Simulation summary

Compound, Space group, Theory, Result
Zn2CdF6, "C2/m, No. 12", r2SCAN shifted to the HSE06 gap, static refractive index n(0) 1.49; ε_inf 2.23; 589 nm refractive index 1.50; birefringence in the long-wavelength limit 0.011; Δn at 589 nm 0.011; Abbe value 76
AgMgLa4, "P4/mmm, No. 123", r²SCAN, Mg-site Vzz -0.16 ×10²¹ V/m²; quadrupole asymmetry parameter for magnesium 0.00; absolute value of eQV_zz/h at the magnesium nucleus 0.747 MHz; highest Mg NQR frequency 0.224 MHz; Ag-site Vzz -4.90 ×10²¹ V/m²; quadrupole asymmetry parameter for silver 0.00
InBaRb2As2, "Pmc2_1, No. 26", r2SCAN+rVV10, average QTAIM charge of Rb 0.70 e; average QTAIM charge of Ba 1.29 e; average QTAIM charge of In 0.18 e; average QTAIM charge of As -1.43 e
BiLaCaSrO6, "Pc, No. 7", r²SCAN, electron effective mass along the b axis 0.83 m_0; effective electron mass at 6° to the a direction 1.1 m_0; electron effective mass at 6° from the normal to the ab plane 1.1 m_0
chromium antimonate, "Cmmm, No. 65", r2SCAN+U shifted to the HSE06 gap, RI at 589 nm (along a) 2.08; refractive index for 589 nm light polarised parallel to the b-axis 2.02; index of refraction along c at a wavelength of 589 nm 2.16
NpTl2NaCl8, "P2/m, No. 10", r2SCAN+rVV10, total DOS at the Fermi energy calculated with SOC 0.20 per eV per atom
Ta3O2, "Aem2, No. 39", r²SCAN, Ta 5d projected DOS at the Fermi level (states/eV per Ta atom) 0.072; O 2p projected DOS at the Fermi level (states/eV per O atom) 0.008
Ba3Cu4Ga2, C2/m, r²SCAN, Ba 5d projected DOS at the Fermi level (states/eV per Ba atom) 0.74; Cu 3d projected DOS at the Fermi level (states/eV per Cu atom) 0.14; Ga 4s projected DOS at the Fermi level (states/eV per Ga atom) 0.057; Ga 4p projected DOS at the Fermi level (states/eV per Ga atom) 0.87